Simulation summary

3C-silicon carbide, Fe_Si center, defect charge +2, spin magnetic moment 2 μB; DFT-r2SCAN; shortest Fe–C distance around Fe (×4): 1.89 angstrom; longitudinal force constant ΦL(Fe–C) for the 4 C atoms nearest to Fe: 9.2 eV/Å²